Computed values

| Formula | Space group | Theory | Birefringence δ | Refractive index | measured |
|---|---|---|---|---|---|
| ordered Mg₀.₅Cd₀.₅O | Pmc2₁ | HSE06, of the electrons alone, at long wavelengths | 0.035 | 1.861 | - |
| La₃YSc₄O₁₂ | Pm | r²SCAN, of the electrons alone, at long wavelengths | 0.046 | 2.135 | - |
| Sc₂TiO₅ | Pnma | r²SCAN, of the electrons alone, at long wavelengths | 0.113 | 2.431 | - |
| HfZr3O8 | I-42m | PBE0, of the electrons alone, at long wavelengths | 0.101 | 2.155 | - |
| β-PbTeO₃ | - | r²SCANh, of the electrons alone, at long wavelengths | 0.042 | 2.158 | PbTeO3 (plumbotellurite, α, orthorhombic): refractive index 2.23 (at 589 nm) |
| calcite-type GaBO₃ | - | r²SCANh, of the electrons alone, at long wavelengths | 0.087 | 1.831 | - |
| Ba₃ZnO₄ | Pnma | r²SCANh, of the electrons alone, at long wavelengths | 0.011 | 2.011 | - |
| ZnBe₂Te₃ | Cc | HSEsol, of the electrons alone, at long wavelengths | 0.018 | 2.667 | - |
| KZrF5 | P-1 | PBE0, of the electrons alone, at long wavelengths | 0.016 | 1.496 | - |
| Cs₂TeO₃ | P321 | HSE06, of the electrons alone, at long wavelengths | 0.035 | 1.634 | - |
| davemaoite (CaSiO₃) | Pm3̄m | r²SCAN0, of the electrons alone, at long wavelengths | 0.000 | 1.817 | CaSiO3 (wollastonite, P-1): refractive index 1.63 (at 589 nm); CaSiO3 (wollastonite, triclinic, P-1): size of the birefringence 0.014 (at 589 nm, natural mineral) |
| Y3SbO7 | Cmcm | r²SCAN, of the electrons alone, at long wavelengths | 0.007 | 1.981 | - |
| Zn2SiO4 | Pbca | r²SCAN, of the electrons alone, at long wavelengths | 0.027 | 1.787 | Zn2SiO4 (rhombohedral, R-3): size of the birefringence 0.02; Zn2SiO4 (willemite): refractive index 1.691 (natural mineral) |
| V₂Si₂O₇ | P1̄ | HSE06, on the structure from r²SCAN+U, of the electrons alone, at long wavelengths | 0.126 | 1.882 | - |
| Ca₂Sn₃O₈ | C2/m | r²SCAN, of the electrons alone, at long wavelengths | 0.127 | 1.855 | - |
| HgWO₄ | C2/c | r²SCANh, of the electrons alone, at long wavelengths | 0.246 | 2.105 | - |
| BaSrHfZrO6 | F-43m | PBE0, of the electrons alone, at long wavelengths | 0.000 | 2.009 | - |
| Sr₂Nb₂O₇ | P1̄ | r²SCAN, of the electrons alone, at long wavelengths | 0.070 | 1.935 | Sr2Nb2O7 (Cmc21): refractive index 2.17 (at 589 nm, greatest principal value) |
| Ruddlesden–Popper Ba₃Zr₂O₇ | - | r²SCAN, of the electrons alone, at long wavelengths | 0.016 | 2.065 | - |
| 1:2 ordered perovskite Ba₃MgTa₂O₉ | - | HSE06, of the electrons alone, at long wavelengths | 0.021 | 2.015 | - |
| SrCu2O2 | I41/amd | r²SCAN, of the electrons alone, at long wavelengths | 0.071 | 2.358 | - |
| Hf3SnO8 | P2 | HSE06, of the electrons alone, at long wavelengths | 0.062 | 2.018 | - |
| CuZn₂GaTe₄ | I4̄2m | HSEsol, of the electrons alone, at long wavelengths | 0.007 | 2.903 | - |
| La₃In₅O₁₂ | Ia3̄d | r²SCANh, of the electrons alone, at long wavelengths | 0.000 | 1.997 | - |